vdW-DF2 gives SiH2(NEt2)2 adsorbed on Ru(0001), with a full layer of H in fcc hollows (not dissociated, surface concentration 0.63E14 cm-2) (remark: at best metastable, as a reacted form is lower in r2SCAN+rVV10) a shortest bond from adsorbate Si to surface Ru of 2.49 Å.